First-principles data

At the DFT (r2SCAN) level, monoclinic Ca3Pu2TaN6 in C2/m, no. 12 shows an electron occupation of the 6d subshell per plutonium atom of 1.6, a DOS-weighted average of E − E_F over occupied Pu 6d states of -3.94 eV, an electron occupation of the 5f subshell per plutonium atom of 5.1, a DOS-weighted average of E − E_F over occupied Pu 5f states of -1.48 eV, an electron occupation of the 5d subshell per tantalum atom of 2.7 and a DOS-weighted average of E − E_F over occupied Ta 5d states of -4.24 eV.
At the r²SCAN+rVV10 level, orthorhombic SrBiSb in Cmcm, no. 63 shows an electron occupation of the 6s subshell per bismuth atom of 1.9, a DOS-weighted average of E − E_F over occupied Bi 6s states of -10.58 eV, an electron occupation of the 6p subshell per bismuth atom of 3.6, a DOS-weighted average of E − E_F over occupied Bi 6p states of -2.10 eV, an electron occupation of the 5s subshell per antimony atom of 1.8 and a DOS-weighted average of E − E_F over occupied Sb 5s states of -9.40 eV.